DFT results

Na3NbS4 (Fdd2); r²SCAN; splitting of the top two valence bands 0.00 eV
Sn$_5$Ga$_3$F$_{19}$ (I4cm, tetragonal); r²SCAN; splitting of the top two valence bands 0.23 eV
KTlSe (P21/m); r2SCAN+rVV10; splitting of the top two valence bands 0.82 eV
Ba$_2$Sb$_2$O$_2$Se$_3$ (C2/m, monoclinic); r2SCAN+rVV10; splitting of the top two valence bands 1.33 eV
GeF$_2$ (C2/c, monoclinic); r2SCAN+rVV10; splitting of the top two valence bands 1.53 eV
GeOSe (I2$_1$2$_1$2$_1$, orthorhombic); r²SCAN; splitting of the top two valence bands 1.47 eV
C16H4N2S2F6 (P-1); r2SCAN+rVV10; splitting of the top two valence bands 0.82 eV
SnCuTbS$_3$ (P2$_1$/m, monoclinic); r²SCAN; splitting of the top two valence bands 0.06 eV
PaCu4Ag (F-43m); r²SCAN; splitting of the top two valence bands 1.10 eV
La3AcZr4O14 (R-3m); r²SCAN; splitting of the top two valence bands 0.00 eV
KRbGeSeS$_2$ (C2/m, monoclinic); r2SCAN+rVV10; splitting of the top two valence bands 0.09 eV
CaMg2As2 (P-3m1); r²SCAN; splitting of the top two valence bands 0.06 eV
CuSrNaS$_2$ (P2/c, monoclinic); r²SCAN; splitting of the top two valence bands 0.02 eV
ThCsSe$_2$F (P2$_1$/m, monoclinic); r2SCAN+rVV10; splitting of the top two valence bands 0.04 eV
Rb$_3$InO$_6$H$_6$ (R$\bar{3}$c, rhombohedral); r²SCAN; splitting of the top two valence bands 0.00 eV
VAgO$_3$ (Cmcm, orthorhombic); r²SCAN; splitting of the top two valence bands 0.20 eV